{"compound": "beta-brass (CuZn)", "space_group": "Pm-3m, no. 221", "method": "r2SCAN+D3(BJ)", "calculated E_gap [eV]": 0.0, "experiment": "band gap = 0 eV (metallic, no gap)"}
{"compound": "ordered Sn0.25Si0.75C", "space_group": "P-43m, no. 215", "method": "DFT-r2SCAN", "calculated E_gap [eV]": 2.0}
{"compound": "Cd2SSe", "space_group": "P3m1", "method": "HSE06@PBE", "calculated E_gap [eV]": 1.6}
{"compound": "ScCoSi", "space_group": "Pnma, no. 62", "method": "DFT (LDA)", "calculated E_gap [eV]": 0.0}
{"compound": "aluminium arsenide", "method": "GW (G0W0@PBEsol)", "calculated E_gap [eV]": 1.9, "experiment": "band gap = 2.2 eV (0 K)"}
{"compound": "MoGeSi", "space_group": "I4mm, no. 107", "system": "(1 1 0) face, slab thickness = 6.9 Å", "method": "optB88-vdW", "calculated E_gap [eV]": 0.0}
{"compound": "Ta2Nb2CN3", "space_group": "P3m1, no. 156", "system": "(11-20) face, slab thickness = 4.5 Å", "method": "DFT-r2SCAN", "calculated E_gap [eV]": 0.0}
{"compound": "zinc tungsten oxide", "space_group": "P2/c, no. 13", "system": "(0 0 1) face, slab thickness = 10.0 Å", "method": "DFT-PBEsol", "calculated E_gap [eV]": 3.0}
{"compound": "Sn2SSe", "space_group": "P21/m", "method": "PBE0@PBE", "calculated E_gap [eV]": 1.5}
{"compound": "CrB", "system": "(001) film, about 9 Å thick, with W for the outermost Cr", "method": "DFT-PBEsol", "calculated E_gap [eV]": 0.0}
{"compound": "arsenopyrite (iron sulfarsenide)", "system": "(0 0 1) face, slab thickness = 10.5 Å", "method": "rVV10", "remark": "doubtful", "calculated E_gap [eV]": 0.0, "experiment": "bulk FeAsS (P21/c): band gap = 0.78 eV"}
{"compound": "hafnium dioxide", "system": "(001)-oriented film, roughly 8 angstroms thick", "method": "HSE06@PBE", "calculated E_gap [eV]": 4.8}
{"compound": "fcc Ir", "space_group": "Fm-3m", "system": "(001) surface, 3.8 Å film", "method": "DFT-PBE", "calculated E_gap [eV]": 0.0, "experiment": "bulk Ir (fcc, Fm-3m): band gap = 0 eV (a metal, no gap)"}
{"compound": "ordered In0.5Ga0.5Sb", "space_group": "Pmn2_1, no. 31", "system": "(1 0 0) face, slab thickness = 8.9 Å", "method": "DFT-PBEsol", "calculated E_gap [eV]": 0.6, "experiment": "bulk In0.5Ga0.5Sb (alloy, F-43m): band gap = 0.34 eV"}
{"compound": "ordered W0.5Mo0.5O2", "space_group": "Cmmm, no. 65", "system": "(1 0 0) face, slab thickness = 10.5 Å", "method": "DFT-PBEsol", "calculated E_gap [eV]": 0.0}
{"compound": "AgCuAl2", "space_group": "P4mm, no. 99", "method": "DFT-r2SCAN", "calculated E_gap [eV]": 0.0}